Q: What does r2SCAN give for Nb7Ge (F4132)?
A: The calculated E_gap is 0.0 eV.

Task: estimate the HSE06 result for Mg3Si4(BF4)6F16 (P-3).
Answer: calculated E_gap 10.3 eV

Task: estimate the r2SCAN result for InFeTeO₆ (P-42₁m).
Answer: shear modulus G 88 GPa and modulus of elasticity in tension 228 GPa

Q: What does r2SCAN give for Ca₃O₂ (P-3m1)?
A: The magnetic moment per atom is 0.0 μB per atom.

Q: What does r2SCAN give for MnInO(AsO4) (C2/c)?
A: The ρ_calc is 5.02 g/cm3, the signed distance to the hull of all other phases (positive above) is 58 meV atom⁻¹ and the E_coh is 4.52 eV atom⁻¹.

Task: estimate the HSE06 result for ThRa₂O₄ (Pbca).
Answer: calculated E_gap 4.1 eV

Q: What does r2SCAN+rVV10 give for MnFeSnSe3 (C2/m)?
A: The magnetic moment per atom is 0.0 μB per atom.

Q: What does r2SCAN give for Al₁₅CrTi₁₆ (P4/mmm)?
A: The formation energy is -0.4 eV atom⁻¹.

Task: estimate the r2SCAN result for Ir₂BaO₅ (P-1).
Answer: largest atomic magnetic moment 0.39 Bohr magnetons, net magnetization 0.00 T and energetic preference for ferromagnetism over the lowest-lying alternative ordering -8.9 meV per magnetic atom

Q: What does r2SCAN give for Pd2HfO5 (P2/m)?
A: The formation energy is -1.7 eV atom⁻¹.

Task: estimate the r2SCAN result for TlGeSe₃ (P1).
Answer: mean atomic volume 30 Å^3/atom

Task: estimate the r2SCAN result for Cr₄FeLiS₈ (F-43m).
Answer: bulk modulus 80 GPa

Task: estimate the r2SCAN result for Y₂Fe₂C₂H (Pmmm).
Answer: largest atomic magnetic moment 1.98 Bohr magnetons, net magnetization 0.00 T, absolute spin polarisation at the Fermi level 0.00 % and energetic preference for ferromagnetism over the lowest-lying alternative ordering -170.6 meV per magnetic atom

Q: What does r2SCAN+rVV10 give for the (001) surface of ZrF4 (Cmme)?
A: The ionization potential is 10.9 eV.

Task: estimate the r2SCAN result for AlGaO₃ (P6₃/mmc).
Answer: ρ_calc 5.06 g/cm3 and E_coh 5.64 eV atom⁻¹

Q: What does r2SCAN+U give for MnSr₃O₅ (P4cc)?
A: The mean atomic volume is 15 Å^3/atom.

Task: estimate the r2SCAN result for TaNS (Pmmn).
Answer: ρ_calc 6.97 g/cm3, signed distance to the hull of all other phases (positive above) 52 meV atom⁻¹ and E_coh 6.41 eV atom⁻¹

Q: What does r2SCAN+rVV10 give for ScSb₃S₆ (P2₁/m)?
A: The magnetic moment per atom is 0.0 μB per atom.

Q: What does r2SCAN give for ZrSr₃Se₅ (C2/m)?
A: The calculated E_gap is 1.9 eV.

Task: estimate the r2SCAN result for AlV₅Ti₂ (P4/mmm).
Answer: magnetic moment per atom 0.0 μB per atom

Task: estimate the r2SCANh result for NaGaH4 (P21/c) (remark: the crystal is unstable).
Answer: average E_des (full H₂ desorption) -0.13 eV per molecule

Task: estimate the r2SCAN result for Y₃CaH₆ (R-3m).
Answer: magnetic moment per atom 0.0 μB per atom

Task: estimate the r2SCAN+U result for MnCoYO₅ (P4/mmm).
Answer: magnetic moment per atom 0.4 μB per atom

Q: What does r2SCAN+U give for MoCrCaO₄ (Pmmn)?
A: The calculated E_gap is 2.4 eV.